Calculated properties

Formula  Case  Functional  Remark  Ionization energy from the bulk VBM at the surface with the higher vacuum level [eV]  Ionisation energy I from bulk Ev at the face with lower E_vac [eV]
unsupported (011) nanosheet comprising 8 cationic layers of m-Hf0.5Zr0.5O2 (P21/c)  Hf and Zr planes interleaved one by one, top and bottom faces each gaining 1 O as peroxide per 38 Å² cell  HSE06 on r²SCAN+rVV10 geometries  this method missed its lab check; the k-mesh can miss a band edge  8.36  8.19